Q: What does r2SCAN+rVV10 give for monoclinic TeCl in C2/m?
A: The electron mass (along b) is 0.15 m_e, the electron mass (along a) is 0.42 m_e and the electron mass (normal to the ab plane) is 9.8 m_e.

Q: What does r²SCAN give for tetragonal Sr2CaMg in P4mm?
A: The mean Bader charge (Sr) is 0.69 e, the mean Bader charge (Ca) is 0.47 e and the mean Bader charge (Mg) is -1.85 e.

Q: What does r²SCAN give for monoclinic NaScV2O7 in C2?
A: The electron density of states mass is 5.1 m_e, the effective density of conduction states at 300 K is 2.9e+20 per cm³, the distance to the next conduction band is 0.04 eV, the hole mass is 9.4 m_e, the hole density of states mass is 16 m_e and the effective density of valence states at 300 K is 1.5e+21 per cm³.

Q: What does r2SCAN+U give for trigonal Ba3Ta2MoO9 in P-3m1?
A: The elastic constant (C11) is 298 GPa, the elastic constant (C12) is 107 GPa, the elastic constant (C13) is 121 GPa, the elastic constant (C33) is 289 GPa, the elastic constant (C44) is 112 GPa and the elastic constant (C14) is -19.3 GPa.

Q: What does r2SCAN+U give for Co2OF3 in Cmcm?
A: The electron mass (along c) is 7.4 m_e, the electron mass (along b) is 9.9 m_e and the electron mass (along a) is 20 m_e.

Task: estimate the r²SCAN result for tetragonal Mg2Rh4InGe in P4/mmm.
Answer: permittivity at 633 nm (ε1) 1.4 and permittivity at 633 nm (ε2) 19

Q: What does r2SCAN+rVV10 give for monoclinic C12H8Ag2N4 in C2/c?
A: The bulk modulus is 38 GPa.

Q: What does r2SCAN + spin-orbit coupling give for C12H28O4P2S4 in P-1?
A: The valence spin splitting is 0.00 meV, the valence spin splitting coefficient α is 0.00 eV Å, the conduction spin splitting is 0.00 meV and the conduction spin splitting coefficient α is 0.00 eV Å.

Task: estimate the r²SCAN result for hexagonal Ta2AlB6 in P6/mmm.
Answer: absorption of a small sphere in water (400 to 700 nm) 14 μm²/μm³ and absorption of a small sphere in water (700 to 1350 nm) 5.1 μm²/μm³

Q: What does r²SCAN give for rhombohedral Mg2Au4ZnAl in R-3m?
A: The bulk modulus is 112 GPa.

Task: estimate the r2SCAN+rVV10 result for triclinic C32H28Cl2CuN4O2 in P-1.
Answer: field gradient Vzz (Cu) -10.1 ×10²¹ V/m², field gradient's asymmetry (Cu) 0.06, quadrupole coupling size (Cu) 53.7 MHz, highest NQR line (Cu) 26.9 MHz, field gradient Vzz (O) -13.8 ×10²¹ V/m² and field gradient's asymmetry (O) 0.14

Q: What does HSE06 give for orthorhombic Cs2RbCo2F7 in Imm2?
A: The theoretical band gap is 5.1 eV.

Task: estimate the r²SCAN result for orthorhombic Th2RuB10 in Pbam.
Answer: electrons per atom (filled shells, B 2p) 2.4 and band centre from the Fermi level (filled shells, B 2p) -5.24 eV

Q: What does r²SCAN give for tetragonal SrNi2Si2N in I4/mmm?
A: The plasma frequency is 3.93 eV, the rms Fermi velocity is 5.11 ×10⁵ m/s, the resistivity times mean free path is 17.4 ×10⁻¹⁶ Ω m², the lowest plasma frequency is 2.72 eV, the highest plasma frequency is 4.41 eV and the resistivity times mean free path along best axis is 14.2 ×10⁻¹⁶ Ω m².

Q: What does r²SCAN give for orthorhombic Y3Ag4Zn4 in Immm?
A: The volume is 20 Å³ per atom.

Task: estimate the r2SCAN+rVV10 result for Sb-121 Moessbauer spectrometry of tetragonal BaCdSbH in P4/nmm.
Answer: isomer shift against InSb (Sb) 0.35 mm/s, quadrupole coupling (Sb) -1.41 mm/s, field gradient Vzz (Sb) 3.22 ×10²¹ V/m² and field gradient's asymmetry (Sb) 0.00

Task: estimate the r²SCAN result for Sc4NiRh2Pd in R-3m.
Answer: reflectance (450 nm) 30 %, reflectance (550 nm) 37 %, reflectance (633 nm) 54 % and reflectance (650 nm) 55 %

Q: What does r²SCAN give for tetragonal VCu5Al2 in P4/mmm?
A: The mean Bader charge (V) is 0.93 e, the mean Bader charge (Cu) is -0.77 e and the mean Bader charge (Al) is 1.45 e.

Q: What does r²SCAN give for monoclinic Ba4IrAg3 in Pm?
A: The plasma frequency is 2.59 eV, the rms Fermi velocity is 3.71 ×10⁵ m/s, the resistivity times mean free path is 28.8 ×10⁻¹⁶ Ω m², the lowest plasma frequency is 2.46 eV, the highest plasma frequency is 2.69 eV and the resistivity times mean free path along best axis is 27.0 ×10⁻¹⁶ Ω m².

Task: estimate the r²SCAN result for monoclinic Tl2Ti4O9 in C2/m.
Answer: theoretical least direct gap 3.26 eV and theoretical band gap with spin-orbit coupling 3.09 eV

Task: estimate the r2SCAN+U+rVV10 result for triclinic CoCl3F4 in P-1.
Answer: mean Bader basin volume (Co) 7.3 Å³, mean Bader basin volume (Cl) 23.2 Å³ and mean Bader basin volume (F) 14.4 Å³

Q: What does r²SCAN give for tetragonal Ac2ZnTiO6 in P4mm?
A: The electron density of states mass is 11 m_e, the effective density of conduction states at 300 K is 8.7e+20 per cm³, the distance to the next conduction band is 0.00 eV, the hole mass is 1.1 m_e, the hole density of states mass is 1.6 m_e and the effective density of valence states at 300 K is 5.3e+19 per cm³.

Task: estimate the r2SCAN+rVV10 result for cubic AmSb in Fm-3m.
Answer: reflectance (450 nm) 30 %, reflectance (550 nm) 30 %, reflectance (633 nm) 30 % and reflectance (650 nm) 30 %

Task: estimate the r2SCAN + spin-orbit coupling result for tetragonal RbKCdF4 in I4mm.
Answer: valence spin splitting 0.00 meV and conduction spin splitting 0.00 meV

Task: estimate the r²SCAN result for rhombohedral Li3Pt2Ge2 in R-3m.
Answer: reflectance (450 nm) 47 %, reflectance (550 nm) 59 %, reflectance (633 nm) 60 % and reflectance (650 nm) 61 %

Q: What does r2SCAN+rVV10 give for orthorhombic C6H7BrO3 in P212121?
A: The energy of formation is -0.3 eV per atom.

Task: estimate the r2SCAN+rVV10 result for monoclinic K2PbHfTe4 in P2/m.
Answer: field gradient Vzz (Pb) 5.20 ×10²¹ V/m², field gradient's asymmetry (Pb) 0.11, field gradient Vzz (Hf) -14.3 ×10²¹ V/m², field gradient's asymmetry (Hf) 0.07, quadrupole coupling size (Hf) 1161 MHz and highest NQR line (Hf) 249 MHz

Q: What does r²SCAN give for monoclinic CaY2HfAs4 in P2/m?
A: The states at Fermi level with spin-orbit coupling is 0.12 per eV per atom.

Task: estimate the r²SCAN result for tetragonal Sr2MnZn3Ge4 in P-4m2.
Answer: volume 20 Å³ per atom

Task: estimate the r²SCAN result for tetragonal MoPt6Cu in P4/mmm.
Answer: electrons per atom (filled shells, Mo 4d) 5.1, band centre from the Fermi level (filled shells, Mo 4d) -3.75 eV, electrons per atom (filled shells, Pt 5d) 8.9, band centre from the Fermi level (filled shells, Pt 5d) -3.80 eV, electrons per atom (filled shells, Cu 3d) 9.8 and band centre from the Fermi level (filled shells, Cu 3d) -2.13 eV

Task: estimate the r²SCAN result for sarabauite (CaSb10O10S6).
Answer: electrons per atom (filled shells, S 3p) 4.6 and band centre from the valence band top (filled shells, S 3p) -2.06 eV

Q: What does r2SCAN+rVV10 shifted to the HSE06 gap give for tetragonal C24H24BN in I-42m?
A: The refractive index at 589 nm (across c) is 1.83 and the refractive index at 589 nm (along c) is 1.74.